Computed values

formula	symmetry	system	functional	result
gaseous Ru(C2H4)(CO)⁻	-	doublet, anion of: carbonyl(ethylene)ruthenium	ωB97X-D3(BJ)	shortest central atom–ligand distance d(Ru–C) 1.829 Å; maximum Ru–C distance (central atom to ligand) 2.172 Å; C-Ru-C2H4 angle 137 degrees
β-Si3N4	P63/m	C on N's site next to a vacancy of N, charge -1, spin 1/2, on the N site with 3 Si at a mean 1.73 Å and the N site with 3 Si at a mean 1.74 Å, about Cs symmetry, nucleus: N with 3 Si at 1.72 to 1.77 Å, 1.77 Å from the atom with the most spin	PBEsol on HSE06 geometries	a_iso(¹⁴N) 30.6 MHz; axial part b of the ¹⁴N hyperfine interaction (A∥ = a_iso + 2b) 3.62 MHz; ¹⁴N nuclear quadrupole coupling constant -2.11 MHz; site spin magnetisation (Voronoi-cell integration) 0.080 electrons